crystal  theory  W–C distance in the transition state, breaking bond [Å]  abs(ν_imag) at the TS, rigid slab [cm^-1]  transition-state net Bader charge of the adsorbate [e]  zero-point energy correction to the forward activation energy [eV]
the reaction W(CO)5* → W(CO)4* + CO* on W(110)  rev-vdW-DF2  3.41  55  -3.16  0.00